Computed values

* wurtzite ZnO(10$\bar{1}$0) face after fluorination to 11.9 F atoms per nm², surface Zn atom (bonded to 2 O and F, and to F of the adsorbate; 2.6 Å below the adsorbate-free surface's top heavy atom) beside intact adsorbed MoF6, surface coverage 0.75 nm⁻²: PBEsol ΔSCF on r2SCAN+rVV10 geometries (remark: its lab check passed, but had no case like this; the surface is metastable, as it has a lower form; partly dissociated, with a bond stretched by over 18%; its calibration, in a metal, may not carry over; at best metastable, as a reacted form is lower; a bond of the surface opens) Zn 2p3/2 BE (vs. E$_{vac}$ of the adsorbate-free surface, one-point calibration to experiment) 1028.52 eV